Calculated properties

* spinel O4V3: r²SCAN formation energy -2.55 eV per atom
* B4NNaO2Sc4 (No. 164): r²SCAN formation energy -1.78 eV per atom
* Cu3O6W (No. 205), gap: HSE06, wavelength: 193, period: 100, width: 30, height: 150: r²SCAN+U with the gap of HSE06, with independent particles film's refractive index n at 193 nm 2.39, film's extinction coefficient k at 193 nm 0.98
* AuGe2Hf4Ir9Sb8Zr6 (No. 8): r²SCAN+rVV10 formation energy -0.99 eV per atom
* AsF2ORb (No. 19): r²SCAN net magnetic moment 0.00 μB per atom
* C4Mg5W(201) surface (No. 59): r²SCAN surface energy 1.54 J/m²
* Cu2La2O5 (No. 2), temperature: 300: r²SCAN+U share of the heat-carrying phonons' scattering that is by four-phonon collisions at 300 K by the Boltzmann equation in r2SCAN+U 14.0 %, free path beyond which half of the heat is carried at 300 K by the Boltzmann equation in r2SCAN+U 13.3 nm
* Cs2NaAs3O9 (R3): DD-r²SCANH with spin-orbit coupling excess of the least direct gap over the band gap by DD-r2SCANH 0.19 eV
* AsPZn3 (No. 25): r²SCAN+rVV10 calculated band gap 0.00 eV
* Ce3N4 (No. 220): HSE net magnetic moment 0.00 μB per atom
* PtSSn (No. 146), temperature: 300: r²SCAN lattice thermal conductivity in its best direction at 300 K by the Boltzmann equation in r2SCAN 7.33 W/(m K), mean lattice thermal conductivity with one isotope of each element at 300 K by the Boltzmann equation in r2SCAN 6.06 W/(m K), share of the heat-carrying phonons' scattering that is by four-phonon collisions at 300 K by the Boltzmann equation in r2SCAN 4.4 %, free path beyond which half of the heat is carried at 300 K by the Boltzmann equation in r2SCAN 130.4 nm, lattice thermal conductivity along a at 300 K by the Boltzmann equation in r2SCAN 5.31 W/(m K), lattice thermal conductivity along b at 300 K by the Boltzmann equation in r2SCAN 5.31 W/(m K)
* Cr3O4 (I41/amd): r²SCAN+U formation energy -2.18 eV per atom [experiment: Cr3O4 (phase not stated): formation enthalpy -1417.5 kJ/mol (298 K)]